Crystal; System; Functional; Remark; ν̃_harm [1/cm]
SiO₂(101) (α-cristobalite, 4.9 single silanols/nm²); band of the scissor of SiH2 bonded to N and O (one mode per cell) at the reacting site after the step O-SiMe3* + SiH2(NEt2)2 → O-SiH2(NEt2)* + SiMe3(NEt2) (earlier: SiMe3(NMe2) binds at O-H and loses NMe2 as HNMe2), 1.6 nm² cell; DFT-PBEsol; "such values missed their lab check in r2SCAN+rVV10; the product may have lower forms"; 913